Calculated properties

beta-Ga2O3, carbon-nitrogen pair (C_O–N_O), charge -1, on the O site with 3 Ga at 1.84 to 1.94 Å, atom: Ga with 1 C at 1.97 Å and 5 O at 1.97 to 2.25 Å, 2.0 Å from the defect
functional: PBEsol ΔSCF on r2SCAN geometries
remark: such values missed their lab check, which had only other elements
ΔE_B(Ga 2p) relative to the same site in the perfect lattice: -0.84 eV
Ga 2p core-level binding energy shift relative to the average over Ga sites in the perfect crystal: -0.91 eV

a-InGaZnO4 (cooling rate 3 K/ps), nearest metal to an H on metal at interstitial H (charge -1)
functional: HSE06 ΔSCF on r2SCAN geometries
remark: not checked against measurements; a learned potential made the glass; without the cell's charged background, about 0.2 eV higher per unit of positive charge; some sites include a lasting rearrangement of the glass; most sites probably have a lower form
Ga 2p BE shift vs. the defect-free film's Ga mean (average of 6 Ga sites): -0.26 eV
min. ΔBE(Ga 2p) (6 Ga sites, vs. mean Ga BE of the defect-free film): -0.44 eV
highest gallium 2p binding-energy shift among the 6 sites occupied by gallium, with that element's mean in the defect-free film taken as zero: -0.12 eV

amorphous 5:1:6 indium-gallium-zinc oxide, Ga atom (with a share of the trapped electrons; neighbours O at 1.85, 1.87 and 1.93 Å; nearest metal In at 2.70 Å; 1.64 Å from the defect) at an O vacancy (charge 0; the missing O was bonded to 2 In, 1 Ga and 1 Zn; nearest metals Ga at 1.6 Å, In at 1.8 Å, Zn at 2.3 Å, In at 2.7 Å and In at 3.5 Å)
functional: r2SCAN ΔSCF
remark: not checked against measurements; a learned potential made the glass
Ga 2p BE shift vs. mean Ga BE of the defect-free film: -0.49 eV

amorphous 1:3:2 indium-gallium-zinc oxide, Ga atom (neighbours O at 1.89, 1.90, 1.98 and 2.08 Å; H at 1.83 Å; nearest metal Zn at 2.87 Å; 1.76 Å from the defect) at an O vacancy holding one H (charge -1; as H on metal; the missing O was bonded to 2 In and 1 Ga; nearest metals Ga at 1.8 Å, In at 1.8 Å, In at 2.0 Å, Ga at 3.2 Å and Ga at 3.2 Å)
functional: HSE06 ΔSCF on r2SCAN geometries
remark: not checked against measurements; a learned potential made the glass; it may ionize in a larger cell; metals trap two of the electrons, and in HSE06 such forms are almost never as stable as charge +1; without the cell's charged background, about 0.2 eV higher per unit of positive charge
Ga 2p BE shift vs. mean Ga BE of the defect-free film: 0.00 eV

zinc-blende GaAs (F-43m), vacancy of As, charge +3, atom: Ga with 3 As at 2.39 Å, 3.0 Å from the defect
functional: PBEsol ΔSCF on r2SCAN geometries
remark: such values missed their lab check, which had only other elements; one k-point can split like atoms by about 0.3 eV; less sure, as charge may have moved towards the hole
E_B(Ga 2p) − E_B(Ga 2p, perfect crystal): 1.10 eV